Calculated properties

At the r²SCAN level, Ag<sub>2</sub>IrLa<sub>3</sub> (Cmmm) shows a formation energy of -0.44 eV per atom.
At the r²SCAN level, La8Cu3O16 (P-1) shows a formation energy of -2.91 eV per atom.
According to r²SCAN, Pd<sub>7</sub>Hf<sub>3</sub> (C2/m) has a formation energy of -0.80 eV per atom.
According to r2SCAN+rVV10, HfSr<sub>2</sub>Te<sub>4</sub> (Pbam) has a formation energy of -1.50 eV per atom.
According to r²SCAN, Ti<sub>5</sub>Ge<sub>2</sub>Si<sub>2</sub> (Cmce) has a formation energy of -0.75 eV per atom.
According to r²SCAN, Al<sub>9</sub>HfSc<sub>2</sub> (P4/mmm) has a formation energy of -0.46 eV per atom.
At the r2SCAN+U+rVV10 level, FeCsSbCl<sub>6</sub> (C2) shows a formation energy of -1.35 eV per atom.
According to r2SCAN+rVV10, NaRb<sub>2</sub>OBr (P4/mmm) has a formation energy of -1.50 eV per atom.
According to r2SCAN+rVV10, Er(NO3)3 (P21/c) has a formation energy of -1.10 eV per atom.
According to r2SCAN+U, UCs<sub>2</sub>I<sub>4</sub>Br<sub>2</sub> (P-1) has a formation energy of -1.61 eV per atom.
According to r²SCAN, Zn<sub>3</sub>Ti<sub>3</sub>Hf<sub>2</sub> (Pmmm) has a formation energy of -0.15 eV per atom.
At the r2SCAN+U level, CoMg<sub>6</sub>CuO<sub>8</sub> (P4/mmm) shows a formation energy of -2.53 eV per atom.
At the r²SCAN level, Al<sub>3</sub>Au<sub>2</sub>Sc<sub>3</sub> (P-62m) shows a formation energy of -0.64 eV per atom.
At the r²SCAN level, In<sub>6</sub>CoBa (P4/mmm) shows a formation energy of -0.26 eV per atom.
At the r²SCAN level, V4AuSiC2 (P-6m2) shows a formation energy of -0.50 eV per atom.
According to r²SCAN, Sn<sub>2</sub>Al<sub>3</sub>ZnCa<sub>3</sub> (P-62m) has a formation energy of -0.46 eV per atom.